Boltzmann equation in PET-MAD, on a structure that the potential relaxed and DFT didn't predicts that tetragonal MgW2O6 in P42/mnm (temperature: 300) has an average phonon thermal conductivity at 300 K from Boltzmann transport with an ML potential of 9.96 W/m-K, a phonon thermal conductivity in the direction of highest conductivity at 300 K from Boltzmann transport calculations with an ML potential of 10.51 W/m-K, a smallest principal value of the MLIP-based BTE lattice thermal conductivity tensor at 300 K of 8.85 W/m-K, a ratio of κL along the most conductive direction to that along the least conductive at 300 K (Boltzmann transport, ML interatomic potential) of 1.19, an average isotopically pure lattice thermal conductivity at 300 K (BTE, machine-learning potential) of 10.01 W/m-K and a MLIP-predicted mean relative line width of the phonon modes at 300 K from the Peierls-Boltzmann equation of 2.20 %. r2SCAN gives orthorhombic CuBS2 in Pna21 an electronic dielectric permittivity εel (r2SCAN meta-GGA) of 7.73.